Al3SbP2 in Cc
functional: r2SCAN+rVV10
calculated energy band gap: 1.44 eV

Sn6SiO8 in P63mc
functional: DFT-HSE06
enthalpy of formation: -1.55 eV per atom